DFT results

| Crystal | Symmetry | Theory | Result |
|---|---|---|---|
| Pt₅Pd₅Hf₂ | No. 12 | r²SCAN | maximum ρλ over the transport axes 18.0 ×10⁻¹⁶ Ω m² |
| Au₃Hf₂ | No. 139 | r²SCAN | maximum ρλ over the transport axes 40.0 ×10⁻¹⁶ Ω m² |
| TiHf₂CaN₄ | No. 74 | r²SCAN | maximum ρλ over the transport axes 18.4 ×10⁻¹⁶ Ω m² |
| Ta3V3Ir2 | R32 | r²SCAN | maximum ρλ over the transport axes 16.2 ×10⁻¹⁶ Ω m² |
| Ir₅B₄ | No. 194 | r²SCAN | maximum ρλ over the transport axes 13.8 ×10⁻¹⁶ Ω m² |
| CaAg2ZnIn | Imm2 | r²SCAN | maximum ρλ over the transport axes 13.1 ×10⁻¹⁶ Ω m² |
| Ag₃Ba₂LiSb₄ | No. 115 | r²SCAN+rVV10 | maximum ρλ over the transport axes 126 ×10⁻¹⁶ Ω m² |
| Zn₃Co₂Ti₃ | No. 189 | r²SCAN | maximum ρλ over the transport axes 19.1 ×10⁻¹⁶ Ω m² |
| Zr5Hg3 | P4/mmm | r²SCAN | maximum ρλ over the transport axes 38.1 ×10⁻¹⁶ Ω m²; spin polarization P of the electric current 4 % |
| Pd₂Ni₂TiZr₂As₄ | No. 6 | r²SCAN | maximum ρλ over the transport axes 190 ×10⁻¹⁶ Ω m² |
| In6GaSn5 | Immm | r²SCAN | maximum ρλ over the transport axes 15.7 ×10⁻¹⁶ Ω m² |
| Zn₄Ir₂La | No. 136 | r²SCAN | maximum ρλ over the transport axes 19.6 ×10⁻¹⁶ Ω m² |
| GaPd₁₄Ge | No. 38 | r²SCAN | maximum ρλ over the transport axes 14.6 ×10⁻¹⁶ Ω m² |
| AgBa₂N | No. 63 | r²SCAN+rVV10 | maximum ρλ over the transport axes 389 ×10⁻¹⁶ Ω m² |
| Sc2ZrNiCu2In3 | Amm2 | r²SCAN | maximum ρλ over the transport axes 95.4 ×10⁻¹⁶ Ω m² |
| SnGa₅Mg₇ | No. 44 | r²SCAN | maximum ρλ over the transport axes 20.2 ×10⁻¹⁶ Ω m² |